Simulation summary

## (11$\bar{2}$0)-oriented Pd$_{2}$AsTe surface (P$\bar{6}$m2), 9.9 Å thick
r2SCAN+SOC results
remark: doubtful
average DOS within approximately ±0.2 eV of the Fermi level: 0.501 states/eV per atom

## AgGa$_{3}$Al (P6$_{3}$mc)
HSE results
remark: doubtful
average DOS within approximately ±0.2 eV of the Fermi level: 0.313 states/eV per atom

## BaPtPdIn2 (P4/nmm), (100) surface, 7.1 Å film
HSE results
remark: doubtful: the cells may differ in a second way, such as a distortion that only some of them made, so their differences needn't come from the stated change
average DOS within approximately ±0.2 eV of the Fermi level: 0.380 states/eV per atom

## Hf3BSe3 (P21/m), (010) surface, 8.9 Å film
GGA-PBEsol results
average DOS within approximately ±0.2 eV of the Fermi level: 0.290 states/eV per atom